Calculated properties

HSE06//r²SCAN+rVV10 run on clean (110) surface of rutile-phase GeO2 following HBr adsorption to a coverage of 8.4 molecules/nm², 1.07 nm² supercell (remark: a rebuilt layer, which a real surface needn't reach; sensitive to the slab's thickness) finished: vacuum level shift relative to the unmodified surface, referenced to the electrostatic potential deep in the slab = -1.55 eV
ωB97M-V/C-PCM//B3LYP-D4 run on the aqueous cleavage of the B-O bond of BF2-OSi(OH)3 (a cluster model of borosilicate glass) by HO2⁻ (keeping its O-O bond), 3 further explicit waters, etchant at 1 mol/L, associative path (remark: this method missed its lab check; the change with temperature is unreliable; rough, as its top isn't a saddle) finished: log10(k_Eyring/s⁻¹) per bond at 80 °C with 1 mol/L etchant = -3.8
HSE06 ΔSCF on r²SCAN+rVV10 geometries run on Si3N4(0001) (β phase, NH2: 6.0 nm⁻², NH: 6.0 nm⁻²), N atom (in C2CoNO3; bonded to O and Co) of the adsorbed product of the step Co(CO)3(NO) → Co(CO)2(NO)* + CO, coverage 0.67 × 10¹⁴ cm⁻² (remark: its lab check passed, but had no case like this; the product may have lower forms; less sure, as electrons probably drifted into a level that the hole pulls down) finished: N 1s BE (vs. E_vac of the adsorbate-free surface, one-point calibration to experiment) = 405.42 eV, binding energy offset of the nitrogen 1s photoemission peak from the substrate's own peak = 4.99 eV
optB86b-vdW on r²SCAN geometries run on TaN (space group P-6m2), osmium impurity atoms dissolved, rich limits from the elemental reference phases or the onset of spontaneous vacancy formation, neglecting secondary compound phases (remark: the same calculation in r2SCAN missed its lab check; may not be converged with the cell's size; this route is in doubt) finished: activation energy for N-vacancy-mediated diffusion at equilibrium under Ta-rich conditions, referenced to the most stable site = 8.31 eV, N-rich equilibrium activation enthalpy of diffusion via V_N, with its most stable site as the zero of energy = 16.32 eV
HSE06 on r²SCAN+rVV10 geometries run on HfS2 (P-3m1) with 5.56% N substitution for S (1.7×10²¹ cm⁻³), neutral dopants periodically arranged in the layered bulk, cell fixed to the undoped r2SCAN+rVV10 one, spin-orbit interaction omitted (remark: not checked against measurements) finished: zone-folding-corrected Fermi velocity ratio vF(doped)/vF(undoped band) = 0.91, unfolded spectral weight at the Fermi level = 91 %, N-derived fraction of the band at the Fermi level EF = 1.7 %, Fermi-surface band character from the original atom on the dopant site, before substitution = 5.1 %
LAK on r²SCAN geometries run on amorphous Ga-Zn oxide (Ga:Zn = 1:5), Zn atom (bonded to 3 O; to 4 O without the defect; 2.98 Å from the defect) at interstitial H (charge -1; as a hydroxyl; nearest metals Zn at 2.4 Å, Zn at 2.4 Å, Zn at 2.5 Å, Ga at 2.6 Å and Zn at 2.8 Å) (remark: such values missed their lab check; a learned potential made the glass; metals trap two of the electrons, and in HSE06 such forms are almost never as stable as charge +1) finished: ⁶⁷Zn NQCC (C_Q) = -21.3 MHz
DFT-PBEsol run on single-layer α-In2Se3-structured Al2S2Se with atomic planes S/Al/S/Al/Se from the bottom up, polar initial geometry, 4-coordinated metal lower and 6-coordinated metal upper, then relaxed (remark: not checked against measurements) finished: valence-band maximum (VBM) vs. vacuum above the slab = -6.197 eV, E_CBM − E_vac (top side) = -5.177 eV
HISS run on GaN, Ga vacancy neighboring Zn incorporated on the Ga sublattice, spin state with total moment 1 μB for defect charge +1 and 0 μB for defect charge 0 (remark: the same atoms are lower as another defect) finished: total mass-weighted distortion ΔQ (+1/0) = 1.88 amu^½ Å, maximum atomic displacement between charge states +1 and 0 = 0.12 Å
LAK on r²SCAN geometries run on amorphous In-Ga-Zn oxide (In:Ga:Zn = 2:1:1), O atom (bonded to 2 In, 1 Ga and 1 Zn; 3.39 Å from the defect) at an O vacancy with one H 2.3 Å away (charge -1; as H on metal; the missing O was bonded to 1 In and 2 Ga; the metals nearest to the vacant site are Ga at 1.7 Å, In at 1.7 Å, Ga at 2.2 Å, Zn at 3.2 Å and In at 3.2 Å) (remark: such values missed their lab check; a learned potential made the glass; it may ionize in a larger cell; metals trap two of the electrons, and in HSE06 such forms are almost never as stable as charge +1) finished: ¹⁷O QCC (C_Q) = -1.85 MHz
r²SCAN ΔSCF on r²SCAN+rVV10 geometries run on Ir(111), with a quarter layer of O in fcc hollows (2×2), C atom (bonded to 2 H and 2 C) of intact adsorbed CpH, coverage 0.98 per nm² (remark: not checked against measurements; a bond of the surface opens) finished: core-level C 1s binding-energy shift (relative to C bonded to 2 H and 2 C in gaseous CpH, after adding the adsorbate-free surface's work function) = -1.11 eV, initial-state part of the C 1s shift (relative to C bonded to 2 H and 2 C in gaseous CpH, after adding the adsorbate-free surface's work function) = 1.34 eV, final-state (screening) part of the C 1s shift (relative to C bonded to 2 H and 2 C in gaseous CpH, after adding the adsorbate-free surface's work function) = -2.45 eV
rev-vdW-DF2 run on α-cristobalite SiO2(101) surface with 4.9 single silanol groups per nm², band of the torsion of OH bonded to Si (one mode per cell) at the reacting site after the step O-HfI3* + H → O-HfI2* + HI (earlier: HfI4 binds at O-H and loses I as HI), 1.6 nm² surface cell (remark: not checked against measurements; the product may have lower forms) finished: IIR per cell (E ⊥ surface) = 0.9 km/mol
HSE06 on r²SCAN+rVV10 geometries run on perovskite SrTiO3/CaTiO3 (110) superlattice, 3 and 1 cation planes in turn, stress-free, space group Pnc2 (remark: not checked against measurements) finished: calculated Eg = 3.6 eV